Calculated properties

The recoil ejection of InF from the surface of fluorinated bixbyite In2O3(111), with 10.1 F per nm² (InF (bridging ligands included) kicked normal to and out of the surface, 2 In-O, 3 In-F and 1 F-In bonds to the surface, In lying 1.32 Å below the top atom, 1.78 nm² lateral cell, 0 K) was studied in r2SCAN molecular dynamics (remark: not checked against measurements; it probably comes clear as an ion, and the cost of making it neutral is counted), where its estimated residual outward kinetic energy of InF4 after escape, for a recoil energy of 11.77 eV equals 0.06 eV.